DFT results

compound, space group, system, method, result
hexagonal Sc₂SeTe, #187, uniaxial [0001] strain of +3%, SG4, volume 22.1 Å³/atom
RbCrS2, R3m, +2% biaxial strain in the (10-10) plane, LDA, net magnetic moment 0.75 μB/atom
PbCd3S4, Cm, +1% biaxial strain in the (100) plane, r2SCANh, computed smallest direct gap 2.738 eV
tetragonal scheelite BiO₄V, -, (110) in-plane biaxial strain of +1.5%, HSE06, computed smallest direct gap 3.439 eV
trigonal AgH₆Rb₂Rh, #164, (0001) in-plane biaxial strain of -4.5%, r2SCAN, lattice constant a 5.699 Å; lattice constant c 5.312 Å; density 4.309 g/cm³; mean distance to the nearest neighbour 1.965 Å; shortest distance from H to its first shell of neighbours 1.669 Å; longest distance from H to its first shell of neighbours 1.669 Å
monoclinic CdMgS₂Se₂Zn₂, #5, -, CAM-B3LYP, computed band gap 5.32 eV
Mg4TeSe3, Pm-3m, +2% biaxial strain in the (111) plane, HISS, "computed smallest direct gap 2.184 eV; energy relative to the unstrained cell 7.105 meV/atom; mean in-plane stress, positive in tension 2.527 GPa"
rhombohedral GaIn₄PSb₄, #160, -, PBEsol, volume 31.7 Å³/atom
tetragonal AlLa, #139, -, r2SCAN, volume 27.1 Å³/atom
monoclinic NbS₄W, #10, -, r2SCAN+rVV10, density of states within about 0.2 eV of the Fermi level 0.516 states/eV per atom; shear modulus (Hill average) 29.52 GPa; Young's modulus (Hill average) 73.59 GPa; Poisson's ratio (Hill average) 0.246
Ti4AlSb, P-1, -, PBEsol, volume 16.9 Å³/atom
rhombohedral Al₃InN₅Sc, #160, uniaxial [0001] strain of -2.4%, PBEsol, volume 12.0 Å³/atom